First-principles data

Q: What does HSE06 give for Ta replacing Bi in paraguanajuatite (bismuth triselenide)?
A: The distance from the Ta atom to its nearest neighbour, Se (charge +2) is 2.53 Å and the displacement of the Ta atom from the lattice site (charge +2) is 0.14 Å.

Q: What does DD-RSH-CAM give for Ta replacing Mg in cubic MgZn3Se4 in P-43m (ordered phase of the alloy)?
A: The distance from the Ta atom to its nearest neighbour, Se (charge 0) is 2.52 Å and the displacement of the Ta atom from the lattice site (charge 0) is 0.38 Å.